{"compound": "Cu at the Σ9 (114)[1-10] symmetric tilt grain boundary in fcc Rh", "system": "substituting for Rh, 3.26 solute atoms per nm²", "method": "LAK + Landauer transport", "remark": "the same calculation in r2SCAN missed its lab check on pure metals' clean boundaries; may not be converged", "added area-specific resistance vs. the undoped boundary [fΩ m²]": 0.048, "specific resistance [fΩ m²]": 0.447, "mean probability of electron backscattering at the interface [%]": 51.7, "conductance per area from the Landauer formula [×10¹⁵ S/m²]": 1.155}
{"compound": "fcc Ir Σ3(111)[11̄0] symmetric tilt GB (coherent twin) with W solute", "system": "occupying Ir lattice sites, 5.21 solutes per nm²", "method": "LAK + Landauer transport", "remark": "the same calculation in r2SCAN missed its lab check on pure metals' clean boundaries; may not be converged", "added area-specific resistance vs. the undoped boundary [fΩ m²]": 0.347, "specific resistance [fΩ m²]": 0.446, "mean probability of electron backscattering at the interface [%]": 45.4, "conductance per area from the Landauer formula [×10¹⁵ S/m²]": 1.016}
{"compound": "N solute at the bcc W Σ13 (510)[001] STGB", "system": "interstitial impurity, 3.91 impurity atoms per nm²", "method": "r²SCAN + Landauer transport", "remark": "this method missed its lab check on pure metals' clean boundaries; the solute changed the boundary's structure; may not be converged", "added area-specific resistance vs. the undoped boundary [fΩ m²]": 0.674, "specific resistance [fΩ m²]": 1.46, "mean probability of electron backscattering at the interface [%]": 56.2, "conductance per area from the Landauer formula [×10¹⁵ S/m²]": 0.3847}
{"compound": "Ni at the Σ13 (510)[001] symmetric tilt grain boundary in fcc Cu", "system": "substituting for Cu, 3.07 solute atoms per nm²", "method": "LAK + Landauer transport", "remark": "the same calculation in r2SCAN missed its lab check on pure metals' clean boundaries; the solute hardly binds there; the solute's site lies off the boundary plane; may not be converged", "added area-specific resistance vs. the undoped boundary [fΩ m²]": 0.059, "specific resistance [fΩ m²]": 0.175, "mean probability of electron backscattering at the interface [%]": 16.4, "conductance per area from the Landauer formula [×10¹⁵ S/m²]": 0.9411}
{"compound": "interstitial F at the (112)[1-10] symmetric tilt grain boundary in θ-CuAl2", "system": "1.21 solute atoms per nm²", "method": "LAK + Landauer transport", "remark": "the same calculation in r2SCAN missed its lab check on pure metals' clean boundaries; may include another fault beside the boundary; a lower structure may exist; may not be converged", "added area-specific resistance vs. the undoped boundary [fΩ m²]": 0.126, "specific resistance [fΩ m²]": 0.738, "mean probability of electron backscattering at the interface [%]": 41.8, "conductance per area from the Landauer formula [×10¹⁵ S/m²]": 0.5668}
{"compound": "Σ7(321)[1̄11] symmetric tilt GB of CsCl-type NiAl with Ti replacing Ni", "system": "3.26 solutes per nm² of boundary", "method": "PBEsol + Landauer transport", "remark": "the same calculation in r2SCAN missed its lab check on pure metals' clean boundaries; may not be converged", "added area-specific resistance vs. the undoped boundary [fΩ m²]": 0.334, "specific resistance [fΩ m²]": 1.04, "mean probability of electron backscattering at the interface [%]": 52.3, "conductance per area from the Landauer formula [×10¹⁵ S/m²]": 0.5010}
{"compound": "substitutional Co on Ti sites at the (101) twin boundary in C54 TiSi₂", "system": "2.49 solutes/nm², a < b < c setting", "method": "LAK + Landauer transport", "remark": "the same calculation in r2SCAN missed its lab check on pure metals' clean boundaries; may not be converged", "added area-specific resistance vs. the undoped boundary [fΩ m²]": 1.56, "specific resistance [fΩ m²]": 2.53, "mean probability of electron backscattering at the interface [%]": 62.1, "conductance per area from the Landauer formula [×10¹⁵ S/m²]": 0.2454}
{"compound": "Mg at the symmetric tilt GB in hcp Ru with boundary plane (112̄2) and tilt axis [11̄00]", "system": "occupying Ru lattice sites, 4.23 solutes per nm²", "method": "LAK + Landauer transport", "remark": "the same calculation in r2SCAN missed its lab check on pure metals' clean boundaries; may not be converged", "added area-specific resistance vs. the undoped boundary [fΩ m²]": 0.253, "specific resistance [fΩ m²]": 0.647, "mean probability of electron backscattering at the interface [%]": 52.2, "conductance per area from the Landauer formula [×10¹⁵ S/m²]": 0.8064}
{"compound": "W at the Si site of the Σ5 (310) symmetric tilt grain boundary about [001] in fluorite CoSi₂", "system": "1.12 solutes per nm² of boundary", "method": "r²SCAN + Landauer transport", "remark": "this method missed its lab check on pure metals' clean boundaries; a lower structure may exist; may not be converged", "added area-specific resistance vs. the undoped boundary [fΩ m²]": 0.090, "specific resistance [fΩ m²]": 2.44, "mean probability of electron backscattering at the interface [%]": 66.0, "conductance per area from the Landauer formula [×10¹⁵ S/m²]": 0.2702}